First-principles data

Within AM05+U, Y2BiO2 (I4/mmm) is found to have a density of states within about 0.2 eV of the Fermi energy of 0.117 states/eV per atom. the Ti-Nb-Au compound Ti2NbAu (#123) was studied in r²SCAN, where its density of states within about 0.2 eV of the Fermi energy equals 1.037 states/eV per atom and its average band velocity magnitude at E_F equals 3.403 10⁵ m/s. Within MS2, CaRhAl4Si2 (P4/mmm) (on the lattice of SrRhAl4Si2) is found to have a density of states within about 0.2 eV of the Fermi energy of 0.214 states/eV per atom. Sc2C (discandium carbide) (#164) (+0.5% biaxial strain in the (0001) plane) was studied in LDA, where its density of states within about 0.2 eV of the Fermi energy equals 0.976 states/eV per atom and its average band velocity magnitude at E_F equals 2.030 10⁵ m/s. the Ti-Ta-W-Rh compound TiTaWRh (#216) was studied in rSCAN (remark: doubtful), where its density of states within about 0.2 eV of the Fermi energy equals 0.310 states/eV per atom. ordered VGe0.25Sn0.75 (#38) was studied in r2SCAN+rVV10, where its density of states within about 0.2 eV of the Fermi energy equals 1.085 states/eV per atom. Within OFR2, Y3As2Bi (#164) (+1.6% biaxial strain in the (0001) plane, other dimensions held) is found to have a density of states within about 0.2 eV of the Fermi energy of 0.171 states/eV per atom, a total energy per atom referenced to zero strain of 6.153 meV atom⁻¹ and a mean in-plane stress σ_∥ (positive = tensile) of 2.600 GPa. the Mg-Hf-Ir-Ga compound MgHfIrGa (#216) was studied in r2SCAN-L, where its density of states within about 0.2 eV of the Fermi energy equals 0.431 states/eV per atom and its average band velocity magnitude at E_F equals 4.663 10⁵ m/s. the Ni-Cu-Ga compound Ni2CuGa (#123) (+4.5% shear strain between [110] and [001]) was studied in r2SCAN+SOC, where its density of states within about 0.2 eV of the Fermi energy equals 0.319 states/eV per atom, its total energy per atom referenced to zero strain equals 9.164 meV atom⁻¹ and its shear stress equals 5.724 GPa. Within LDA, the Pt-Pd compound PtPd3 (#65) is found to have a density of states within about 0.2 eV of the Fermi energy of 1.937 states/eV per atom and an average band velocity magnitude at E_F of 2.824 10⁵ m/s. the Sr-Pd-Pt-Pb compound Sr2PdPtPb6 (#38) was studied in HSE06, where its density of states within about 0.2 eV of the Fermi energy equals 0.333 states/eV per atom. Within r2SCAN+SOC, the barium magnesium copper phosphide BaMgCu2P2 (#164) (-1% biaxial strain in the (11-20) plane) is found to have a density of states within about 0.2 eV of the Fermi energy of 0.076 states/eV per atom. Ca2PtAu (Fm-3m) was studied in HSE06, where its density of states within about 0.2 eV of the Fermi energy equals 0.328 states/eV per atom and its average band velocity magnitude at E_F equals 9.292 10⁵ m/s. Within MS-PBEl, the Ca-La-Zn-In compound CaLaZnIn (#216) is found to have a density of states within about 0.2 eV of the Fermi energy of 0.463 states/eV per atom and an average band velocity magnitude at E_F of 4.769 10⁵ m/s. Within BEEF-vdW, TaWMo2 (C2/m) is found to have a density of states within about 0.2 eV of the Fermi energy of 0.420 states/eV per atom and an average band velocity magnitude at E_F of 7.256 10⁵ m/s. β-magnesium silver antimonide (#129) was studied in r²SCAN, where its density of states within about 0.2 eV of the Fermi energy equals 0.109 states/eV per atom.